Relaxed structures from a DFT study of the etch step (*N)(*O)2Si(NH2) + HCl(g) → (*N)(*O)2SiCl + NH3(g) (HCl replacing NH2) on amorphous Si2N2O with 1.7 NH2, 3.4 OH and 3.4 NH per nm²

They can include metastable forms, forms that only their symmetry keeps from distorting, and reference structures, such as a clean host or a free molecule. Many lattices were held, and may come from another functional. Learned potentials proposed many of the starting structures, and made any amorphous part.

A slab (1 Cl, 25 H, 38 N, 18 O and 35 Si atoms), relaxed in r2SCAN+rVV10 with the first 43 atoms held:
117
Lattice="10.922 0 0 0.0679 10.7905 0 0 0 25" pbc="T T F"
H 0.708 9.594 6
H 10.115 7.177 6.79
N 0.896 10.101 6.853
H 7.609 5.787 6.981
H 4.85 7.588 7.139
H 3.106 3.447 7.18
H 0.412 4.178 7.151
H 6.426 8.573 7.28
H 3.903 5.499 7.486
H 7.761 3.693 7.649
O 9.733 1.228 7.785
H 4.053 0.94 7.923
N 7.094 8.241 7.956
Si 10.594 10.637 7.956
N 2.712 3.195 8.079
Si 4.576 6.609 8.206
Si 7.427 6.565 8.23
Si 10.137 7.73 8.165
N 9.49 9.339 8.226
N 7.232 0.273 8.261
Si 1.631 9.395 8.302
H 3.095 9.39 8.338
N 7.762 3.069 8.437
Si 1.142 3.917 8.402
H 6.286 0.528 8.525
Si 8.35 1.501 8.583
N 0.922 7.84 8.628
Si 3.59 1.934 8.909
Si 7.85 9.495 8.861
N 6.018 6.035 9.082
N 8.939 6.819 9.06
N 0.775 10.541 9.269
N 3.588 7.161 9.469
O 0.424 2.97 9.571
N 1.164 5.246 9.554
Si 1.85 6.815 9.665
O 4.874 2.335 9.835
O 2.588 1.441 10.069
Si 8.107 3.356 10.133
N 8.503 1.684 10.305
N 9.365 4.446 10.44
Si 9.002 6.091 10.548
Si 0.161 4.258 10.594
Si 1.453 0.444 10.61
N 7.658 9.655 10.615
Si 6.16 5.465 10.727
N 6.687 3.828 10.954
Si 3.833 7.178 11.188
Si 7.778 0.532 11.255
Si 5.572 2.563 11.285
O 10.337 6.603 11.29
N 2.103 7.257 11.347
O 2.446 10.038 11.274
N 7.52 6.305 11.385
O 4.792 5.888 11.497
N 0.424 1.044 11.885
N 6.273 1.106 11.957
O 4.396 8.377 12.137
Si 1.797 8.781 12.064
N 0.127 9.104 12.062
O 4.613 3.363 12.309
N 0.409 4.018 12.327
Si 7.967 9.211 12.331
N 8.804 10.729 12.541
Si 10.42 7.638 12.552
Si 10.474 10.61 12.69
Si 0.811 2.414 12.881
Si 7.989 6.405 13.029
N 8.819 7.904 12.971
N 2.446 2.233 13.304
Si 5.934 0.181 13.436
N 6.644 9.345 13.434
Si 3.652 3.391 13.579
Si 10.737 5.073 13.715
N 0.361 6.742 13.702
N 2.304 8.683 13.713
Si 3.979 8.981 13.653
N 4.324 10.693 13.74
N 8.971 5.153 13.766
O 3.156 4.834 14.087
O 10.901 2.142 14.285
N 6.854 6.457 14.284
O 10.766 10.458 14.299
Si 3.239 1.125 14.379
O 6.618 1.065 14.662
Si 6.437 8.108 14.718
Si 1.367 7.68 14.778
N 4.355 2.448 14.869
N 4.764 8.221 14.945
Si 7.744 5.137 15.05
O 6.815 3.772 15.107
N 0.608 4.571 15.148
Si 0.332 0.866 15.258
Si 5.99 2.402 15.307
H 4.228 7.48 15.397
N 2.041 0.669 15.488
Si 2.237 5.024 15.461
H 0.271 3.753 15.633
H 10.766 9.091 15.585
N 2.357 6.688 15.779
O 0.498 8.46 15.917
O 7.328 8.536 16.016
H 2.313 10.752 16.186
H 3.196 3.308 16.422
N 8.288 5.517 16.605
H 9.154 6.047 16.634
H 7.603 7.799 16.579
O 10.579 0.825 16.692
O 2.833 4.161 16.706
H 2.201 6.925 16.755
H 9.923 1.44 17.099
N 6.103 2.082 17.09
H 5.896 1.109 17.313
H 8.365 4.746 17.274
H 7.13 2.282 17.478
H 5.48 2.67 17.644
Cl 8.749 2.697 18.14

A slab (1 Cl, 25 H, 38 N, 18 O and 35 Si atoms), relaxed in r2SCAN+rVV10 with the first 43 atoms held:
117
Lattice="10.922 0 0 0.0679 10.7905 0 0 0 25" pbc="T T F"
H 0.708 9.594 6
H 10.115 7.177 6.79
N 0.896 10.101 6.853
H 7.609 5.787 6.981
H 4.85 7.588 7.139
H 3.106 3.447 7.18
H 0.412 4.178 7.151
H 6.426 8.573 7.28
H 3.903 5.499 7.486
H 7.761 3.693 7.649
O 9.733 1.228 7.785
H 4.053 0.94 7.923
N 7.094 8.241 7.956
Si 10.594 10.637 7.956
N 2.712 3.195 8.079
Si 4.576 6.609 8.206
Si 7.427 6.565 8.23
Si 10.137 7.73 8.165
N 9.49 9.339 8.226
N 7.232 0.273 8.261
Si 1.631 9.395 8.302
H 3.095 9.39 8.338
N 7.762 3.069 8.437
Si 1.142 3.917 8.402
H 6.286 0.528 8.525
Si 8.35 1.501 8.583
N 0.922 7.84 8.628
Si 3.59 1.934 8.909
Si 7.85 9.495 8.861
N 6.018 6.035 9.082
N 8.939 6.819 9.06
N 0.775 10.541 9.269
N 3.588 7.161 9.469
O 0.424 2.97 9.571
N 1.164 5.246 9.554
Si 1.85 6.815 9.665
O 4.874 2.335 9.835
O 2.588 1.441 10.069
Si 8.107 3.356 10.133
N 8.503 1.684 10.305
N 9.365 4.446 10.44
Si 9.002 6.091 10.548
Si 0.161 4.258 10.594
Si 1.456 0.441 10.608
N 7.655 9.657 10.615
Si 6.16 5.465 10.728
N 6.687 3.828 10.954
Si 3.832 7.18 11.189
Si 7.768 0.536 11.256
Si 5.568 2.565 11.289
O 10.335 6.607 11.291
N 2.102 7.258 11.347
O 2.449 10.035 11.271
N 7.522 6.308 11.385
O 4.796 5.893 11.5
N 0.428 1.041 11.883
N 6.264 1.104 11.963
O 4.389 8.376 12.145
Si 1.8 8.781 12.067
N 0.129 9.108 12.071
O 4.61 3.368 12.308
N 0.42 4.018 12.321
Si 7.961 9.214 12.33
N 8.798 10.732 12.54
Si 10.421 7.64 12.552
Si 10.467 10.615 12.685
Si 0.828 2.413 12.869
Si 7.998 6.412 13.025
N 8.821 7.912 12.975
N 2.455 2.229 13.306
N 6.636 9.341 13.432
Si 5.921 0.182 13.451
Si 3.667 3.38 13.594
Si 10.753 5.073 13.705
N 0.368 6.74 13.695
N 2.302 8.683 13.719
Si 3.975 8.984 13.662
N 8.987 5.159 13.755
N 4.311 10.69 13.768
O 3.172 4.825 14.107
O 10.899 2.142 14.263
N 6.86 6.441 14.278
O 10.736 10.469 14.308
Si 3.227 1.133 14.421
O 6.613 1.046 14.677
Si 6.444 8.091 14.708
Si 1.364 7.679 14.778
N 4.355 2.436 14.884
O 6.781 3.744 14.928
N 4.768 8.197 14.944
Si 7.732 5.073 14.987
Si 0.344 0.874 15.244
N 0.604 4.573 15.154
Si 5.991 2.389 15.336
H 4.242 7.422 15.35
N 2.015 0.711 15.532
H 0.334 3.676 15.531
Si 2.241 5.017 15.471
H 10.779 9.106 15.506
N 2.346 6.686 15.779
O 0.462 8.456 15.893
O 7.327 8.5 16.02
H 2.345 0.122 16.318
H 3.323 3.389 16.515
H 7.768 7.758 16.455
H 9.543 0.783 16.648
N 8.311 5.321 16.562
O 10.489 0.957 16.66
O 2.803 4.176 16.738
H 9.297 5.521 16.672
H 2.205 6.926 16.756
H 4.279 9.371 16.809
H 7.965 4.757 17.325
Cl 6.201 2.205 17.376
N 3.782 10.024 17.416
H 4.479 10.652 17.804
H 3.401 9.493 18.193

A slab (1 Cl, 25 H, 38 N, 18 O and 35 Si atoms), relaxed in r2SCAN+rVV10 with the first 43 atoms held:
117
Lattice="10.922 0 0 0.0679 10.7905 0 0 0 25" pbc="T T F"
H 0.708 9.594 6
H 10.115 7.177 6.79
N 0.896 10.101 6.853
H 7.609 5.787 6.981
H 4.85 7.588 7.139
H 3.106 3.447 7.18
H 0.412 4.178 7.151
H 6.426 8.573 7.28
H 3.903 5.499 7.486
H 7.761 3.693 7.649
O 9.733 1.228 7.785
H 4.053 0.94 7.923
N 7.094 8.241 7.956
Si 10.594 10.637 7.956
N 2.712 3.195 8.079
Si 4.576 6.609 8.206
Si 7.427 6.565 8.23
Si 10.137 7.73 8.165
N 9.49 9.339 8.226
N 7.232 0.273 8.261
Si 1.631 9.395 8.302
H 3.095 9.39 8.338
N 7.762 3.069 8.437
Si 1.142 3.917 8.402
H 6.286 0.528 8.525
Si 8.35 1.501 8.583
N 0.922 7.84 8.628
Si 3.59 1.934 8.909
Si 7.85 9.495 8.861
N 6.018 6.035 9.082
N 8.939 6.819 9.06
N 0.775 10.541 9.269
N 3.588 7.161 9.469
O 0.424 2.97 9.571
N 1.164 5.246 9.554
Si 1.85 6.815 9.665
O 4.874 2.335 9.835
O 2.588 1.441 10.069
Si 8.107 3.356 10.133
N 8.503 1.684 10.305
N 9.365 4.446 10.44
Si 9.002 6.091 10.548
Si 0.161 4.258 10.594
Si 1.458 0.44 10.607
N 7.654 9.658 10.615
Si 6.16 5.467 10.728
N 6.686 3.828 10.957
Si 3.834 7.185 11.19
Si 7.767 0.537 11.257
Si 5.563 2.567 11.29
O 10.337 6.603 11.29
N 2.103 7.258 11.347
O 2.449 10.037 11.272
N 7.523 6.306 11.388
O 4.798 5.898 11.501
N 0.427 1.041 11.878
N 6.265 1.11 11.968
O 4.385 8.386 12.142
Si 1.807 8.781 12.071
N 0.133 9.104 12.068
O 4.599 3.375 12.303
N 0.424 4.015 12.319
Si 7.961 9.212 12.33
N 8.801 10.73 12.539
Si 10.426 7.637 12.551
Si 10.469 10.611 12.672
Si 0.827 2.41 12.867
Si 7.998 6.409 13.028
N 8.824 7.909 12.973
N 2.449 2.222 13.315
N 6.638 9.343 13.432
Si 5.919 0.181 13.453
Si 3.654 3.383 13.589
Si 10.759 5.07 13.698
N 0.375 6.734 13.692
N 2.304 8.687 13.724
Si 3.982 8.982 13.672
N 8.992 5.151 13.756
N 4.309 10.696 13.763
O 3.155 4.822 14.116
O 10.884 2.145 14.256
N 6.873 6.439 14.293
O 10.75 10.463 14.296
Si 3.24 1.134 14.438
O 6.631 1.058 14.672
Si 6.451 8.1 14.721
Si 1.372 7.673 14.779
N 4.364 2.448 14.867
N 4.784 8.192 14.93
Si 7.765 5.1 15.012
O 6.815 3.76 15.067
Si 0.326 0.878 15.233
N 0.599 4.567 15.154
Si 5.986 2.392 15.316
H 10.785 9.102 15.443
H 0.313 3.676 15.532
Si 2.232 5.019 15.484
H 4.242 7.509 15.454
N 1.999 0.766 15.551
N 2.341 6.683 15.792
O 0.443 8.454 15.871
O 7.382 8.51 15.999
H 2.303 0.267 16.392
H 7.844 7.765 16.408
N 8.42 5.409 16.548
O 10.428 0.934 16.632
H 9.415 5.586 16.609
H 9.634 0.391 16.657
H 2.924 3.25 16.668
O 2.791 4.201 16.773
H 2.23 6.949 16.766
N 6.069 2.088 17.085
H 5.326 1.208 17.345
H 6.988 1.793 17.408
H 8.066 4.996 17.397
H 5.773 2.88 17.653
Cl 4.297 10.77 17.661

A slab (1 Cl, 22 H, 37 N, 18 O and 35 Si atoms), relaxed in r2SCAN+rVV10 with the first 43 atoms held:
113
Lattice="10.922 0 0 0.0679 10.7905 0 0 0 25" pbc="T T F"
H 0.708 9.594 6
H 10.115 7.177 6.79
N 0.896 10.101 6.853
H 7.609 5.787 6.981
H 4.85 7.588 7.139
H 3.106 3.447 7.18
H 0.412 4.178 7.151
H 6.426 8.573 7.28
H 3.903 5.499 7.486
H 7.761 3.693 7.649
O 9.733 1.228 7.785
H 4.053 0.94 7.923
N 7.094 8.241 7.956
Si 10.594 10.637 7.956
N 2.712 3.195 8.079
Si 4.576 6.609 8.206
Si 7.427 6.565 8.23
Si 10.137 7.73 8.165
N 9.49 9.339 8.226
N 7.232 0.273 8.261
Si 1.631 9.395 8.302
H 3.095 9.39 8.338
N 7.762 3.069 8.437
Si 1.142 3.917 8.402
H 6.286 0.528 8.525
Si 8.35 1.501 8.583
N 0.922 7.84 8.628
Si 3.59 1.934 8.909
Si 7.85 9.495 8.861
N 6.018 6.035 9.082
N 8.939 6.819 9.06
N 0.775 10.541 9.269
N 3.588 7.161 9.469
O 0.424 2.97 9.571
N 1.164 5.246 9.554
Si 1.85 6.815 9.665
O 4.874 2.335 9.835
O 2.588 1.441 10.069
Si 8.107 3.356 10.133
N 8.503 1.684 10.305
N 9.365 4.446 10.44
Si 9.002 6.091 10.548
Si 0.161 4.258 10.594
Si 1.457 0.44 10.608
N 7.653 9.656 10.613
Si 6.161 5.464 10.728
N 6.686 3.827 10.956
Si 3.834 7.177 11.189
Si 7.766 0.535 11.252
Si 5.567 2.563 11.29
O 10.338 6.605 11.289
N 2.103 7.257 11.347
O 2.451 10.036 11.271
N 7.522 6.307 11.385
O 4.793 5.888 11.498
N 0.43 1.041 11.884
N 6.263 1.103 11.96
O 4.392 8.375 12.142
Si 1.805 8.781 12.067
N 0.133 9.107 12.066
O 4.603 3.357 12.311
N 0.421 4.017 12.323
Si 7.959 9.213 12.327
Si 10.422 7.641 12.549
N 8.798 10.731 12.534
Si 10.465 10.612 12.675
Si 0.828 2.414 12.871
Si 7.997 6.415 13.027
N 8.823 7.913 12.97
N 2.448 2.225 13.329
Si 5.925 0.181 13.449
N 6.637 9.34 13.43
Si 3.668 3.375 13.603
Si 10.75 5.076 13.707
N 0.365 6.743 13.697
N 2.307 8.684 13.718
Si 3.985 8.977 13.663
N 8.987 5.159 13.754
N 4.313 10.688 13.761
O 3.173 4.82 14.112
O 10.901 2.144 14.269
N 6.86 6.443 14.279
O 10.725 10.464 14.301
Si 3.239 1.124 14.42
O 6.617 1.048 14.671
Si 6.448 8.096 14.715
Si 1.372 7.676 14.775
N 4.356 2.428 14.891
O 6.772 3.746 14.911
N 4.776 8.209 14.949
Si 7.728 5.072 14.985
Si 0.328 0.867 15.233
N 0.602 4.574 15.154
Si 5.998 2.387 15.34
H 4.245 7.47 15.407
N 2.013 0.677 15.522
H 0.328 3.682 15.537
Si 2.24 5.015 15.474
H 10.77 9.089 15.507
N 2.347 6.684 15.78
O 0.486 8.473 15.894
O 7.364 8.507 16.003
H 2.286 10.772 16.234
H 3.349 3.403 16.517
H 7.775 7.761 16.459
N 8.309 5.304 16.56
H 9.558 0.761 16.68
O 10.504 0.94 16.663
O 2.791 4.164 16.738
H 9.295 5.499 16.678
H 2.219 6.928 16.757
H 7.948 4.754 17.326
Cl 6.217 2.213 17.371

A slab (1 Cl, 22 H, 37 N, 18 O and 35 Si atoms), relaxed in r2SCAN+rVV10 with the first 43 atoms held:
113
Lattice="10.922 0 0 0.0679 10.7905 0 0 0 25" pbc="T T F"
H 0.708 9.594 6
H 10.115 7.177 6.79
N 0.896 10.101 6.853
H 7.609 5.787 6.981
H 4.85 7.588 7.139
H 3.106 3.447 7.18
H 0.412 4.178 7.151
H 6.426 8.573 7.28
H 3.903 5.499 7.486
H 7.761 3.693 7.649
O 9.733 1.228 7.785
H 4.053 0.94 7.923
N 7.094 8.241 7.956
Si 10.594 10.637 7.956
N 2.712 3.195 8.079
Si 4.576 6.609 8.206
Si 7.427 6.565 8.23
Si 10.137 7.73 8.165
N 9.49 9.339 8.226
N 7.232 0.273 8.261
Si 1.631 9.395 8.302
H 3.095 9.39 8.338
N 7.762 3.069 8.437
Si 1.142 3.917 8.402
H 6.286 0.528 8.525
Si 8.35 1.501 8.583
N 0.922 7.84 8.628
Si 3.59 1.934 8.909
Si 7.85 9.495 8.861
N 6.018 6.035 9.082
N 8.939 6.819 9.06
N 0.775 10.541 9.269
N 3.588 7.161 9.469
O 0.424 2.97 9.571
N 1.164 5.246 9.554
Si 1.85 6.815 9.665
O 4.874 2.335 9.835
O 2.588 1.441 10.069
Si 8.107 3.356 10.133
N 8.503 1.684 10.305
N 9.365 4.446 10.44
Si 9.002 6.091 10.548
Si 0.161 4.258 10.594
Si 1.457 0.44 10.608
N 7.652 9.656 10.613
Si 6.161 5.464 10.728
N 6.686 3.827 10.956
Si 3.834 7.177 11.189
Si 7.766 0.535 11.252
Si 5.567 2.563 11.29
O 10.338 6.605 11.29
N 2.103 7.257 11.347
O 2.451 10.036 11.27
N 7.522 6.308 11.385
O 4.794 5.888 11.497
N 0.43 1.042 11.883
N 6.263 1.103 11.961
O 4.391 8.375 12.142
Si 1.805 8.782 12.067
N 0.133 9.107 12.066
O 4.602 3.358 12.311
N 0.421 4.018 12.323
Si 7.959 9.213 12.328
Si 10.422 7.642 12.549
N 8.798 10.731 12.534
Si 10.465 10.612 12.675
Si 0.828 2.415 12.871
Si 7.997 6.415 13.026
N 8.823 7.914 12.97
N 2.448 2.226 13.328
Si 5.924 0.181 13.449
N 6.637 9.34 13.43
Si 3.668 3.376 13.602
Si 10.75 5.077 13.707
N 0.365 6.744 13.698
N 2.306 8.685 13.718
Si 3.984 8.977 13.663
N 8.987 5.16 13.754
N 4.312 10.688 13.76
O 3.173 4.821 14.111
O 10.9 2.144 14.269
N 6.858 6.443 14.277
O 10.727 10.464 14.3
Si 3.239 1.125 14.419
O 6.616 1.048 14.671
Si 6.447 8.096 14.714
Si 1.371 7.677 14.776
N 4.355 2.429 14.89
O 6.773 3.745 14.909
N 4.775 8.209 14.949
Si 7.727 5.072 14.984
Si 0.328 0.867 15.232
N 0.603 4.575 15.154
Si 5.997 2.387 15.34
H 4.244 7.468 15.404
N 2.013 0.679 15.523
H 0.328 3.685 15.541
Si 2.241 5.017 15.474
H 10.765 9.086 15.513
N 2.348 6.685 15.779
O 0.487 8.473 15.897
O 7.367 8.504 16.001
H 2.288 10.777 16.236
H 3.348 3.406 16.521
H 7.768 7.755 16.461
N 8.305 5.307 16.559
H 9.558 0.756 16.68
O 10.503 0.939 16.663
O 2.794 4.17 16.739
H 9.29 5.508 16.678
H 2.223 6.929 16.757
H 7.948 4.753 17.324
Cl 6.215 2.215 17.371

A slab (1 Cl, 25 H, 38 N, 18 O and 35 Si atoms), relaxed in r2SCAN+rVV10 with the first 43 atoms held:
117
Lattice="10.922 0 0 0.0679 10.7905 0 0 0 25" pbc="T T F"
H 0.708 9.594 6
H 10.115 7.177 6.79
N 0.896 10.101 6.853
H 7.609 5.787 6.981
H 4.85 7.588 7.139
H 3.106 3.447 7.18
H 0.412 4.178 7.151
H 6.426 8.573 7.28
H 3.903 5.499 7.486
H 7.761 3.693 7.649
O 9.733 1.228 7.785
H 4.053 0.94 7.923
N 7.094 8.241 7.956
Si 10.594 10.637 7.956
N 2.712 3.195 8.079
Si 4.576 6.609 8.206
Si 7.427 6.565 8.23
Si 10.137 7.73 8.165
N 9.49 9.339 8.226
N 7.232 0.273 8.261
Si 1.631 9.395 8.302
H 3.095 9.39 8.338
N 7.762 3.069 8.437
Si 1.142 3.917 8.402
H 6.286 0.528 8.525
Si 8.35 1.501 8.583
N 0.922 7.84 8.628
Si 3.59 1.934 8.909
Si 7.85 9.495 8.861
N 6.018 6.035 9.082
N 8.939 6.819 9.06
N 0.775 10.541 9.269
N 3.588 7.161 9.469
O 0.424 2.97 9.571
N 1.164 5.246 9.554
Si 1.85 6.815 9.665
O 4.874 2.335 9.835
O 2.588 1.441 10.069
Si 8.107 3.356 10.133
N 8.503 1.684 10.305
N 9.365 4.446 10.44
Si 9.002 6.091 10.548
Si 0.161 4.258 10.594
Si 1.454 0.443 10.609
N 7.655 9.667 10.614
Si 6.163 5.468 10.728
N 6.687 3.83 10.956
Si 3.833 7.174 11.188
Si 7.776 0.543 11.266
Si 5.563 2.576 11.286
O 10.336 6.599 11.296
N 2.104 7.252 11.347
O 2.447 10.037 11.278
N 7.523 6.309 11.388
O 4.796 5.889 11.497
N 0.417 1.043 11.875
N 6.275 1.129 11.986
N 0.13 9.098 12.048
O 4.395 8.365 12.145
Si 1.8 8.775 12.065
O 4.569 3.385 12.265
N 0.398 4.018 12.328
Si 7.967 9.211 12.318
N 8.805 10.728 12.547
Si 10.423 7.637 12.555
Si 10.477 10.603 12.676
Si 0.794 2.413 12.88
Si 7.996 6.412 13.033
N 8.822 7.913 12.97
N 2.428 2.229 13.296
Si 5.916 0.173 13.44
N 6.633 9.343 13.406
Si 3.639 3.386 13.56
Si 10.724 5.073 13.72
N 0.361 6.74 13.708
N 2.307 8.666 13.717
Si 3.978 8.969 13.659
N 4.306 10.68 13.729
N 8.966 5.165 13.781
O 3.144 4.819 14.099
O 10.876 2.122 14.278
N 6.841 6.466 14.272
O 10.794 10.432 14.28
Si 3.235 1.126 14.363
O 6.594 0.981 14.736
Si 6.444 8.112 14.695
N 4.378 2.422 14.796
Si 1.38 7.66 14.786
O 6.855 3.703 14.892
Si 7.691 5.122 15.03
N 4.777 8.234 14.964
N 0.604 4.541 15.137
Si 0.325 0.849 15.243
Si 5.997 2.396 15.248
H 4.254 7.486 15.42
N 2.041 0.709 15.506
Si 2.222 4.997 15.47
H 10.801 9.077 15.611
H 0.188 3.809 15.693
N 2.368 6.66 15.787
O 0.547 8.461 15.938
O 7.41 8.473 15.968
H 7.664 9.395 16.075
H 2.311 10.778 16.194
N 7.998 5.404 16.649
O 10.526 0.741 16.654
H 2.643 3.199 16.706
O 2.791 4.152 16.745
H 2.182 6.893 16.759
H 8.285 6.336 16.919
H 9.943 1.403 17.107
N 6.084 2.325 17.063
H 8.38 4.677 17.251
H 7.117 2.407 17.444
H 5.69 1.47 17.452
H 5.57 3.11 17.47
Cl 8.811 2.645 18.119

A slab (1 Cl, 25 H, 38 N, 18 O and 35 Si atoms), relaxed in r2SCAN+rVV10 with the first 43 atoms held:
117
Lattice="10.922 0 0 0.0679 10.7905 0 0 0 25" pbc="T T F"
H 0.708 9.594 6
H 10.115 7.177 6.79
N 0.896 10.101 6.853
H 7.609 5.787 6.981
H 4.85 7.588 7.139
H 3.106 3.447 7.18
H 0.412 4.178 7.151
H 6.426 8.573 7.28
H 3.903 5.499 7.486
H 7.761 3.693 7.649
O 9.733 1.228 7.785
H 4.053 0.94 7.923
N 7.094 8.241 7.956
Si 10.594 10.637 7.956
N 2.712 3.195 8.079
Si 4.576 6.609 8.206
Si 7.427 6.565 8.23
Si 10.137 7.73 8.165
N 9.49 9.339 8.226
N 7.232 0.273 8.261
Si 1.631 9.395 8.302
H 3.095 9.39 8.338
N 7.762 3.069 8.437
Si 1.142 3.917 8.402
H 6.286 0.528 8.525
Si 8.35 1.501 8.583
N 0.922 7.84 8.628
Si 3.59 1.934 8.909
Si 7.85 9.495 8.861
N 6.018 6.035 9.082
N 8.939 6.819 9.06
N 0.775 10.541 9.269
N 3.588 7.161 9.469
O 0.424 2.97 9.571
N 1.164 5.246 9.554
Si 1.85 6.815 9.665
O 4.874 2.335 9.835
O 2.588 1.441 10.069
Si 8.107 3.356 10.133
N 8.503 1.684 10.305
N 9.365 4.446 10.44
Si 9.002 6.091 10.548
Si 0.161 4.258 10.594
Si 1.459 0.439 10.609
N 7.65 9.662 10.612
Si 6.158 5.462 10.725
N 6.686 3.828 10.959
Si 3.828 7.174 11.191
Si 7.759 0.544 11.262
Si 5.553 2.573 11.3
O 10.332 6.608 11.295
N 2.097 7.256 11.347
O 2.45 10.03 11.266
N 7.522 6.312 11.376
O 4.797 5.893 11.497
N 0.437 1.042 11.888
N 6.262 1.116 11.984
Si 1.802 8.781 12.069
N 0.13 9.111 12.077
O 4.379 8.363 12.157
O 4.58 3.39 12.294
N 0.422 4.018 12.322
Si 7.958 9.214 12.319
N 8.795 10.731 12.539
Si 10.426 7.642 12.555
Si 10.464 10.62 12.684
Si 0.848 2.417 12.871
Si 8.008 6.425 13.004
N 8.824 7.918 12.976
N 2.461 2.232 13.339
N 6.626 9.316 13.409
Si 5.911 0.168 13.46
Si 3.696 3.373 13.632
Si 10.762 5.068 13.709
N 0.358 6.735 13.701
N 2.291 8.679 13.722
Si 3.964 8.967 13.675
N 8.981 5.158 13.756
N 4.301 10.667 13.756
O 3.186 4.805 14.167
N 6.828 6.417 14.227
O 10.904 2.151 14.26
O 10.714 10.483 14.315
Si 3.26 1.13 14.425
O 6.62 0.934 14.735
Si 6.419 8.065 14.672
N 4.429 2.384 14.834
Si 1.359 7.672 14.785
O 6.875 3.639 14.916
Si 7.652 5.035 14.878
N 4.767 8.204 14.964
Si 0.346 0.886 15.235
N 0.592 4.567 15.163
Si 6.034 2.306 15.42
H 4.261 7.461 15.45
N 2.023 0.665 15.514
H 0.363 3.645 15.502
Si 2.23 5.013 15.516
H 10.784 9.127 15.465
N 2.334 6.691 15.783
O 7.427 8.321 15.95
O 0.451 8.478 15.879
H 2.296 10.782 16.244
H 7.449 9.219 16.295
N 8.144 5.456 16.569
H 8.431 6.441 16.6
H 9.555 1.041 16.656
O 10.517 1.001 16.664
O 2.646 4.121 16.79
H 2.258 6.946 16.762
H 8.879 4.877 16.974
N 6.346 2.183 17.085
H 3.54 4.311 17.145
H 7.224 5.386 17.145
H 6.075 1.332 17.558
H 6.057 2.992 17.633
Cl 5.379 5.349 17.566

A slab (24 H, 38 N, 18 O and 35 Si atoms), relaxed in r2SCAN+rVV10 with the first 43 atoms held:
115
Lattice="10.922 0 0 0.0679 10.7905 0 0 0 25" pbc="T T F"
H 0.708 9.594 6
H 10.115 7.177 6.79
N 0.896 10.101 6.853
H 7.609 5.787 6.981
H 4.85 7.588 7.139
H 3.106 3.447 7.18
H 0.412 4.178 7.151
H 6.426 8.573 7.28
H 3.903 5.499 7.486
H 7.761 3.693 7.649
O 9.733 1.228 7.785
H 4.053 0.94 7.923
N 7.094 8.241 7.956
Si 10.594 10.637 7.956
N 2.712 3.195 8.079
Si 4.576 6.609 8.206
Si 7.427 6.565 8.23
Si 10.137 7.73 8.165
N 9.49 9.339 8.226
N 7.232 0.273 8.261
Si 1.631 9.395 8.302
H 3.095 9.39 8.338
N 7.762 3.069 8.437
Si 1.142 3.917 8.402
H 6.286 0.528 8.525
Si 8.35 1.501 8.583
N 0.922 7.84 8.628
Si 3.59 1.934 8.909
Si 7.85 9.495 8.861
N 6.018 6.035 9.082
N 8.939 6.819 9.06
N 0.775 10.541 9.269
N 3.588 7.161 9.469
O 0.424 2.97 9.571
N 1.164 5.246 9.554
Si 1.85 6.815 9.665
O 4.874 2.335 9.835
O 2.588 1.441 10.069
Si 8.107 3.356 10.133
N 8.503 1.684 10.305
N 9.365 4.446 10.44
Si 9.002 6.091 10.548
Si 0.161 4.258 10.594
Si 1.458 0.439 10.608
N 7.654 9.661 10.61
Si 6.164 5.466 10.729
N 6.687 3.828 10.954
Si 3.831 7.171 11.188
Si 7.768 0.539 11.258
Si 5.567 2.568 11.289
O 10.336 6.608 11.291
N 2.101 7.253 11.347
O 2.451 10.032 11.269
N 7.523 6.31 11.391
O 4.795 5.886 11.498
N 0.433 1.04 11.887
N 6.268 1.112 11.973
O 4.389 8.367 12.142
Si 1.804 8.778 12.066
N 0.134 9.108 12.073
O 4.59 3.363 12.291
N 0.419 4.021 12.321
Si 7.959 9.209 12.316
N 8.797 10.728 12.539
Si 10.423 7.64 12.554
Si 10.466 10.612 12.682
Si 0.83 2.421 12.866
Si 8.008 6.413 13.034
N 8.824 7.917 12.972
N 2.448 2.233 13.331
Si 5.912 0.17 13.442
N 6.623 9.329 13.399
Si 3.683 3.371 13.601
Si 10.741 5.074 13.716
N 0.362 6.742 13.706
N 2.305 8.674 13.718
Si 3.978 8.97 13.658
N 4.3 10.679 13.741
N 8.981 5.155 13.759
O 3.196 4.82 14.108
O 10.897 2.147 14.26
N 6.871 6.456 14.293
O 10.718 10.467 14.313
Si 3.243 1.124 14.407
O 6.588 0.96 14.723
Si 6.441 8.097 14.693
O 6.806 3.686 14.791
Si 1.376 7.667 14.78
N 4.38 2.41 14.87
Si 7.685 5.05 14.978
N 4.774 8.214 14.954
N 0.622 4.562 15.142
Si 0.335 0.879 15.226
Si 6.035 2.364 15.356
H 4.246 7.467 15.405
N 2.018 0.664 15.511
Si 2.254 5.006 15.463
H 10.787 9.084 15.527
H 0.335 3.69 15.556
N 2.359 6.674 15.78
O 0.519 8.482 15.909
O 7.392 8.48 15.975
H 7.416 9.419 16.184
H 2.277 10.702 16.166
H 3.378 3.387 16.443
H 9.549 1.054 16.642
N 8.057 5.213 16.617
O 10.51 0.995 16.659
O 2.818 4.134 16.712
H 2.214 6.91 16.757
H 8.532 6.055 16.914
N 6.37 2.305 17.029
H 8.356 4.409 17.151
H 6.027 1.523 17.571
H 6.253 3.16 17.556
